First-principles data

Crystal  Case  Theory  Remark  Change in adsorption energy from the clean surface (positive if weaker) [eV]
BH$_{2}$ adsorbed on Ir(111) precovered with hexafluoroacetylacetonate at 1.9 per nm²  1.61 nm² cell, hfac: hexafluoroacetylacetonate  r2SCAN+rVV10//rev-vdW-DF2  the same calculation in rev-vdW-DF2 missed its lab check on clean surfaces; the clean surface's cell may differ in width  0.10
SiH2I adsorbed on Ni-terminated δ-Ni2Si(100) (axes b < a < c) precovered with 5.7 CO per nm²  1.05 nm² cell  optB88-vdW//rev-vdW-DF2  the same calculation in rev-vdW-DF2 missed its lab check on clean surfaces; the layer rearranges into a higher form than its reference, and a lower one may exist; a pose with a barely broken bond is lower; an adsorbed state may be short-lived  0.52
HCOOH/Ru(0001) precovered with dmpd at a density of 1.3 nm⁻²  1.59 nm² cell, dmpd: 2,4-dimethylpentadienyl  optB88-vdW//rev-vdW-DF2  the same calculation in rev-vdW-DF2 missed its lab check on clean surfaces; the clean surface's cell may differ in width  -0.05
SiH$_{2}$CH$_{3}$/NiSi(111) (Ni/Si termination, acac precoverage 1.9 × 10¹⁴ cm⁻²)  1.54 nm² cell, acac: acetylacetonate  r2SCAN+rVV10//rev-vdW-DF2  the same calculation in rev-vdW-DF2 missed its lab check on clean surfaces; the clean surface's cell may differ in width  0.10